First-principles data

Zn$_3$Hg$_4$Te$_7$ (space group R3m, #160), ordering with R3m symmetry, 43% of pairs unlike
functional: Stillinger-Weber (force field)
configurational energy relative to the ordered R3m structure containing 29% unlike pairs: -0.051 meV atom⁻¹